Computed values

ordered YSc<sub>0.5</sub>In<sub>0.5</sub>N<sub>2</sub> (C2/m, #12) (+2.4% uniaxial deformation along [001], cell otherwise fixed) was studied in PBEsol, where its energy relative to the unstrained cell equals 7.372 meV/atom and its uniaxial stress, positive in tension equals 7.371 GPa.
Within GFN1-xTB (tight binding), SnSi5Ge6 (Pmm2) (+1.5% uniaxial strain along [010], other dimensions held) is found to have an energy relative to the unstrained cell of 2.174 meV/atom and a uniaxial stress, positive in tension of 1.887 GPa.
Ge<sub>2</sub>Si (C2/m, #12) (-0.5% equibiaxial strain in (001)) was studied in Tersoff (force field), where its energy relative to the unstrained cell equals 0.584 meV/atom and its mean in-plane stress, positive in tension equals -0.869 GPa.
SiC (silicon carbide) (Cm, #8) (+1.6% uniaxial deformation along [010], cell otherwise fixed) was studied in Tersoff (force field) (remark: doubtful: it relaxed to a cell whose proportions differ from the given one's by over 8%), where its energy relative to the unstrained cell equals 2.664 meV/atom and its uniaxial stress, positive in tension equals 4.695 GPa.
barium titanium tin oxide (Ba<sub>2</sub>TiSnO<sub>6</sub>) (P4/mmm, #123) (under uniaxial strain of -2.4% in the [001] direction) was studied in r2SCAN, where its energy relative to the unstrained cell equals 6.772 meV/atom and its uniaxial stress, positive in tension equals -6.630 GPa.
Within PBEsol, strontium titanium ruthenium oxide (Sr<sub>2</sub>TiRuO<sub>6</sub>) (P4/mmm, #123) (+2.4% (100) biaxial strain, out-of-plane dimension fixed) (remark: doubtful) is found to have an energy relative to the unstrained cell of 16.58 meV/atom and a mean in-plane stress, positive in tension of 9.165 GPa.
K<sub>3</sub>As (potassium arsenide) (Fm-3m, #225) (+1% equibiaxial strain in (110)) was studied in LDA, where its energy relative to the unstrained cell equals 0.754 meV/atom and its mean in-plane stress, positive in tension equals 0.407 GPa.
Within SevenNet-0 (machine-learned potential), BaSrRu2O6 (Imm2) (+3% uniaxial strain along [010]) is found to have an energy relative to the unstrained cell of 3.929 meV/atom and a uniaxial stress, positive in tension of 3.130 GPa.
Within PBEsol, MoWO6 (P4/mmm) (+1% biaxial strain in the (001) plane) is found to have an energy relative to the unstrained cell of 5.588 meV/atom and a mean in-plane stress, positive in tension of 6.264 GPa.
Within PBEsol, a sheet of CaCl<sub>2</sub> (calcium chloride) (uniaxial strain ε<sub>yy</sub> = -1.5%, y in-plane and ⊥ shortest lattice vector) is found to have an energy relative to the unstrained cell of 0.825 meV/atom and a uniaxial stress, positive in tension of -0.366 N/m.
Within PET-OMat-S (machine-learned potential), AgCrS<sub>2</sub> (silver chromium disulfide) (R3m, #160) (+2% equibiaxial strain in (0001)) is found to have an energy relative to the unstrained cell of 4.949 meV/atom and a mean in-plane stress, positive in tension of 2.112 GPa.
Within PET-MAD-S 1.6 (machine-learned potential), Zr<sub>2</sub>N<sub>2</sub>O (P2<sub>1</sub>/m, #11) (-1.5% equibiaxial strain in (001)) is found to have an energy relative to the unstrained cell of 7.595 meV/atom and a mean in-plane stress, positive in tension of -6.450 GPa.
Zn3InAlO6 (R3m) (+2% uniaxial strain along [0001]) was studied in PBEsol, where its energy relative to the unstrained cell equals 2.824 meV/atom and its uniaxial stress, positive in tension equals 4.013 GPa.
Within rev-vdW-DF2, Ge<sub>2</sub>SbAlSe<sub>5</sub> (P3m1, #156) (-1.6% equibiaxial strain in (0001)) is found to have an energy relative to the unstrained cell of 4.268 meV/atom and a mean in-plane stress, positive in tension of -1.831 GPa.
Within GFN1-xTB (tight binding), cobalt nickel silicide (CoNiSi<sub>4</sub>) (R-3m, #166) (+1% equibiaxial strain in (10-10)) is found to have an energy relative to the unstrained cell of 1.399 meV/atom and a mean in-plane stress, positive in tension of 1.432 GPa.
Within PBE, Al<sub>3</sub>PN<sub>2</sub> (Cmc2<sub>1</sub>, #36) (under uniaxial strain of -1.5% in the [001] direction) is found to have an energy relative to the unstrained cell of 2.122 meV/atom and a uniaxial stress, positive in tension of -3.330 GPa.